First-principles data

CoPt5Zn4 (#123) was studied in SevenNet-0 (machine-learned potential), where its mean atomic volume equals 14.6 A^3/atom.
Within TASK, PbB2S4 (#97) is found to have a calculated bandgap energy of 3.60 eV.
WAl2Mo2C5 (#160) was studied in GAM, where its calculated bandgap energy equals 0.00 eV.
Co3Ni2Cu2 (#160) was studied in MS-B86bl, where its magnetic moment equals 0.94 μB per atom.
Within PET-OMat-S (machine-learned potential), Ti3Ir3Ge2Si (#189) (remark: without LO-TO splitting) is found to have a highest optical phonon frequency at Γ of 423 cm-1.
Within HSE06, HfIr5Al4 (#123) (under uniaxial strain of +0.75% in the [001] direction) is found to have a calculated bandgap energy of 0.00 eV.
CoCu (Pmma) (at 20 GPa) was studied in PBEsol+DMFT, where its long-time d-shell moment in the paramagnet (maximum over sites) equals 0.839 μ_B, its largest instantaneous d-shell magnetic moment equals 1.569 μ_B and its quasiparticle mass enhancement equals 2.303.
Be3Mg3SeTe5 (#156) was studied in HSE06, where its calculated bandgap energy equals 2.85 eV.
Ba6SnO8 (Fm-3m) (-3% biaxial strain in the (001) plane) was studied in HSE06, where its mean atomic volume equals 20.0 A^3/atom.
Within PET-OMat-S (machine-learned potential), Sc2TiZnN (#123) (-4.5% [001] uniaxial strain, lateral dimensions fixed) is found to have a strain energy Es of 28.11 meV/atom and an applied uniaxial stress (σ > 0 for tension) of -13.15 GPa.
Within HSE06, SnHg2Zn3S6 (#5) is found to have a density of states N(E) averaged over approximately EF ± 0.4 eV of 0.105 states/eV per atom.
Mn3CoPd2 (#123) was studied in PBEsol+DMFT, where its calculated bandgap energy equals 0.00 eV.
Ni3ZnAg2Cu9 (#8) was studied in PET-OMat-S (machine-learned potential), where its lowest q = 0 optical phonon frequency ν_opt (minus sign if imaginary) equals 56.61 cm-1.
Within HSE06, MgCdScN (P21/m) (Pm order with 56% unlike pairs) is found to have a calculated bandgap energy of 0.00 eV.
C3HClTe3 (#14) was studied in r²SCAN+D3(BJ), where its first-shell ⟨d⟩ at the Te site equals 2.067 Å.
Within LDA, La2Co (#166) (fixed La2Rh cell) is found to have a density of states N(E) averaged over approximately EF ± 0.2 eV of 1.076 states/eV per atom and a mean Fermi velocity ⟨vF⟩ of 3.451 10⁵ m/s.
Within PBEsol+DMFT, Co2Pd5Ni5 (#12) is found to have a long-time d-shell moment in the paramagnet (maximum over sites) of 1.725 μ_B and a largest instantaneous d-shell magnetic moment of 1.930 μ_B.
Sr4AuZn3 (#25) was studied in SevenNet-0 (machine-learned potential), where its formation energy per atom equals -0.38 eV per atom.
Within PBEsol, Ti4W5 (#164) is found to have a mean atomic volume of 15.6 A^3/atom.
HfMgTi2Bi2 (#107) was studied in revTPSS, where its calculated bandgap energy equals 0.00 eV.
Measurements on Sr2FeMoO6 (perovskite, Fe/Mo ordered) find a saturation moment per atom of 0.4 μB (approximate, low temperature, extrapolated to full Fe/Mo order, neutron powder diffraction). Sr2FeMoO6 (#123) (P4/mmm chemical order, 33% hetero-pairs) was studied in r2SCAN, where its magnetic moment equals 0.42 μB per atom.
Within r2SCAN, YNi2B2C (#139) (sheared by +3% between the [001] and [100] axes) is found to have an average nearest-neighbor distance of 1.851 Å, a shortest bond length from Ni to its first coordination sphere of 2.066 Å and a distance from Ni to its farthest first-shell neighbor of 2.089 Å.
Within HSE06+D3(BJ), AsSF (P21) is found to have a mean atomic volume of 19.0 A^3/atom.
MoP (#187) ((11-20) biaxial strain, ε = +1%) was studied in PBEsol, where its density of states N(E) averaged over approximately EF ± 0.2 eV equals 0.391 states/eV per atom, its mean Fermi velocity ⟨vF⟩ equals 6.215 10⁵ m/s, its strain energy Es equals 4.133 meV/atom and its average in-plane stress (σxx + σyy)/2 (tensile > 0) equals 4.764 GPa.